Simulation summary

A top Hf atom (originally bonded to 5 O) carrying 4 CF3COO (the surface has 4 H on its O atoms) on clean amorphous HfO₂ surface (1.19 nm² cell) was studied in r²SCAN+rVV10 (remark: a state may be metastable; crowded by its periodic images; one patch of a glass that a learned potential made), where its net Bader charge on the Hf atom equals 2.74 e, its summed ligand Bader charge equals -3.09 e, its distance the Hf atom is displaced outwards equals 2.17 Å, its shortest bond length between the Hf atom and the surface equals 1.99 Å and its number of surface atoms still bonded to the Hf atom equals 2.